Simulation summary

When ordered Hf₀.₄Zr₀.₆C (100) [C2/m] (9.5 Å film) is calculated with WC, the calculated band gap is 0.00 eV.